Computed values

When monoclinic Al2GaPN2 (space group #5) is calculated with HSE06 (remark: doubtful: it includes the strain energy of another functional's geometry), the enthalpy of mixing ΔH_mix from the Immm end members Al2GaP3 and Al2GaN3 is 327.3 meV per atom.